DFT results

| compound | case | theory | remark | intrinsic-atomic-orbital (IAO) charge of In (ground state) [e] |
|---|---|---|---|---|
| a-SiO2 on a-InGaZnO4 (model 2) | In atom (bonded to 4 O at 2.03 to 2.22 Å; 2.9 Å from the defect's centre; 5.7 Å into the amorphous InGaZnO4 from the other interface) at an O vacancy with added Cl (charge +1; 6.4 Å into the amorphous InGaZnO4 from the interface) in a stack | HSE06 hybrid DFT | one small model of the interface; includes a wider rearrangement of the stack | 1.18 |